DFT results

When the reaction [Ag(OH)(H₂O)](aq) ⇌ [Ag(OH)₂]⁻(aq) + H⁺(aq) is calculated with LC-ωPBE-D3(BJ)/SMD//B3LYP-D4 with no outer waters and a literature proton hydration energy (remark: the same calculation in ωB97M-V/SMD missed its lab check; the method's mean absolute error on like measurements is 4.1 log units), the pKa value at 25 °C is 14.0.
When the scission of the Si-N bond of Si(NHSiH₃)₂(NH₂)-NHSiH₃ (a Si3N4 model cluster) by HF₂⁻ in aqueous solution (microsolvated by 3 extra waters, 1 mol/L etchant, associative route) is calculated with ωB97M-V/SMD//B3LYP-D4 (remark: this method missed its lab check), the ΔEel(separated reactants → reactant complex) is -50.7 kJ mol⁻¹, the electronic energy of TS1 (Si–F bond formation) relative to the isolated reactants is -43.9 kJ mol⁻¹, the electronic energy of formation of the first intermediate (adduct) from the isolated reactants is -116.4 kJ mol⁻¹, the electronic energy of the transition state involving 2 hydrogen transfers (TS2) referenced to the infinitely separated reactants is -31.1 kJ mol⁻¹, the Eel(INT2, adduct) − Eel(separated reactants) is -39.2 kJ mol⁻¹ and the third-step (H transfer) transition-state electronic energy relative to the reactants at infinite separation is -31.3 kJ mol⁻¹.
We ran r²SCAN+rVV10//rev-vdW-DF2 on Mo(110) with adsorbed Mo(CH₂CHCH₂)(CH₂CHCH) (remark: the same calculation in rev-vdW-DF2 missed its lab check; some starts fell apart, so it may be short-lived) and found that its formation energy relative to Mo(s), CH₄(g) and H₂(g) is 4.19 eV.
We ran LAK + a wind-force scattering model on the jump of one host Lu atom into a neighboring Lu vacancy in Al3Lu (space group Pm-3m) (4.16 Å jump with fractional vector 1, 0, 0) (remark: the same calculation in r2SCAN missed its lab check; another atom leaves its site on the way; its sign is often wrong in transition metals) and found that its electron-wind parameter K = ρZ_wind for I ∥ jump vector, counted negative when the wind drives the atom along the electron flow is -208 uOhm cm.